compound & system & method & shortest Ce–Si separation, defect charge +1 [angstrom] & magnitude of the Ce displacement from its lattice site for defect charge +1 [angstrom] & shortest Ce–Si separation, defect charge 0 [angstrom] & magnitude of the Ce displacement from its lattice site for defect charge 0 [angstrom] & shortest Ce–Si separation, defect charge -1 [angstrom] & magnitude of the Ce displacement from its lattice site for defect charge -1 [angstrom] \\
\hline
zinc-blende Ge0.5Si0.5 & Ce substituting for Ge & r²SCAN & 2.76 & 1.23 & 2.75 & 1.25 & 2.76 & 1.16 \\